DFT results

MS-B86bl run on Cr2 Ta1 in Fd-3m, No. 227, manganese at the tantalum position, 1 in 8 finished: density of states within about 0.4 eV of the Fermi level = 0.825 states/eV per atom, spin polarisation near the Fermi level = 5.30 %, net spin moment of the cell = 4.465 μB, largest spin moment on one atom = 3.446 μB
HSE06 run on Ir1 Ni2 Rh1 in I-4m2, No. 119, gold at the rhodium position, 1 in 9 finished: density of states within about 0.4 eV of the Fermi level = 0.798 states/eV per atom
LDA run on Ag1 S2 Y1(100) surface in C2, No. 5, 10.0 Å film finished: electron affinity = 4.33 eV
r2SCAN run on Bi2 P1 Ti6(10-10) surface in P-62m, No. 189, 18.8 Å film finished: mean distance to the nearest neighbour = 2.591 Å, distance between the film's outermost nuclei = 17.03 Å, shortest distance between two atoms = 2.449 Å
PET-OMat-S (machine-learned potential) run on Mg1 Pb2 S2 Se1(11-20) surface in P3m1, No. 156, 6.1 Å film finished: surface energy = 0.48 J/m2
PBEsol run on MgPt2In in I4/mmm, (100) surface, 4.2 Å film finished: computed band gap = 0.00 eV
HSE06 run on Ca3 Zn4(010) surface in Immm, No. 71, 6.6 Å film (remark: doubtful) finished: density of states within about 0.2 eV of the Fermi level = 0.576 states/eV per atom
r2SCAN run on Pt1 S1 Se1 in C2/m, No. 12, isolated sheet, 4 layers finished: electron affinity = 4.78 eV